Simulation summary

Crystal, Symmetry, System, Method, Remark, Highest phonon wavenumber at q = 0 (without LO–TO splitting) [cm^-1]
Au₃In₄, #65, -, PBEsol, without LO-TO splitting, 156
Pb₂PtS₆, #12, -, rev-vdW-DF2, without LO-TO splitting, 319
InGa2AlP4, I-42m, -, rVV10, without LO-TO splitting, 429
SbAlO₂S, #99, -, LDA, without LO-TO splitting, 612
TlTeS, P1, "+2.25% biaxial strain in the (001) plane, other dimensions held", PBEsol, without LO-TO splitting, 318
Mg₃Pt₂Au, #123, -, PET-OMat-S (machine-learned potential), without LO-TO splitting, 302
K₂Cd₂F₄BrCl, #107, -, PBEsol, without LO-TO splitting, 424
PbSi5C6, Pmm2, -, PET-OMAD-S (machine-learned potential), without LO-TO splitting, 870
Zn₆InSn, #187, -, MACE-MPA-0 (machine-learned potential), without LO-TO splitting, 173
CdPbF6, R-3, -1.5% biaxial strain in the (0001) plane, PBEsol, without LO-TO splitting, 520
CaPbScIn, F-43m, -, r²SCAN, without LO-TO splitting, 177
Sr₃Fe₂O₅, #71, under an applied pressure of 2 GPa, r²SCAN, without LO-TO splitting, 536
LiZnN, F-43m, -, PBEsol+D3, without LO-TO splitting, 507
NaScBi2O6, R3, -, MACE-MPA-0 (machine-learned potential), without LO-TO splitting, 528
Pb4S3Se, Pmmn, on the lattice of Hg4S3Se, PBEsol, without LO-TO splitting, 233
K₂PBr₅, #5, -, PBEsol, without LO-TO splitting, 338
Ti₄CSb₂P, #164, -, PET-OMat-S (machine-learned potential), without LO-TO splitting, 497
K2Sn2TeSe5, P1, -, PBEsol, doubtful: it relaxed to a cell whose proportions differ from the given one's by over 8%; without LO-TO splitting, 239
CaCdAsH, P63mc, "+1.5% uniaxial strain along [11-20], other dimensions held", PBEsol, without LO-TO splitting, 1321
ZnTiO₃, #36, -, PBEsol, without LO-TO splitting, 760
BiAuTe2, R-3m, -, PET-OMat-S (machine-learned potential), without LO-TO splitting, 201
Ba₄AuZn, #123, keeping the Ba₄CuZn lattice, PBEsol, without LO-TO splitting, 114
P₄Te₃, #166, -, r²SCAN, doubtful: it relaxed to a cell whose proportions differ from the given one's by over 8%; without LO-TO splitting, 320
Sn₆SiC, #156, (0001) plane strained biaxially by -0.75%, r²SCAN, without LO-TO splitting, 532